DFT results

Cd3In2Si2P4S4 (space group P-4) by DFT-r2SCAN => bulk modulus 48 GPa
BaThFe6Ir2Sb24 (space group R-3) by DFT-r2SCAN => bulk modulus 98 GPa
InSiTe3 (space group R-3) by r²SCAN+rVV10 => bulk modulus 27 GPa
MgAl4 (space group P-3m1) by r²SCAN+rVV10 => bulk modulus 75 GPa